DFT results

Task: estimate the r2SCAN ΔSCF on r2SCAN+rVV10 geometries result for an N atom (bonded to 2 C and Zr; one of 2 alike) of intact adsorbed ZrCp(NMe2)3 on a-HfO₂ (6.7 OH/nm²) (θ = 0.84 nm⁻²) (remark: not checked against measurements; one small patch, and a learned potential made the glass; a bond of the surface opens).
Answer: N 1s core-level binding-energy shift relative to N bonded to 2 C and Zr in gaseous ZrCp(NMe2)3, averaged over 3 such atoms -0.83 eV, initial-state part of the N 1s shift (relative to N bonded to 2 C and Zr in gaseous ZrCp(NMe2)3, a mean over 3 such atoms) -0.01 eV and final-state (screening) part of the N 1s shift (relative to N bonded to 2 C and Zr in gaseous ZrCp(NMe2)3, a mean over 3 such atoms) -0.82 eV

Q: What does HSE06 ΔSCF on r2SCAN+rVV10 geometries give for an N atom (in C11H24N3Zr; bonded to 2 C and Zr; N-C 1.44 to 1.45 Å, N-Zr 2.04 Å) of reacted ZrCp(NMe2)3 (turned into C11H24N3Zr (with H from the slab, on O)) on amorphous SiO2 with 4.1 OH per nm² (coverage 0.69 per nm²) (remark: not checked against measurements; one small patch, and a learned potential made the glass; the surface is metastable, as it has a lower form; other products may be lower)?
A: The N 1s core-level binding-energy shift relative to N bonded to 2 C and Zr in gaseous ZrCp(NMe2)3, averaged over 3 such atoms is 0.16 eV.